Formula  System  Theory  Remark  Result
gaseous HfS2  name: hafnium disulfide  binary-encounter-Bethe (BEB) theory on G0W0 levels//ωB97X-D3(BJ)  not checked against measurements  peak total electron-impact ionisation cross-section 15.2 Å²; peak position of the electron-impact ionization cross section 53 eV
elementary step CH$_{3}$C(O)$_{2}$CHC(C)O* + * → CH$_{3}$C(O)O* + CHC(C)O* on Ir(100)  -  harmonic transition-state theory on r²SCAN+rVV10//rev-vdW-DF2  the same calculation in rev-vdW-DF2 missed its lab check on barriers  log10 k$_{f}$(200 °C) in s⁻¹ 4.5; log10 k$_{f}$(300 °C) in s⁻¹ 6.1; log10 k$_{f}$(400 °C) in s⁻¹ 7.3; log10 of the reverse reaction rate per site in s⁻¹ at unit coverages and 300 °C -2.3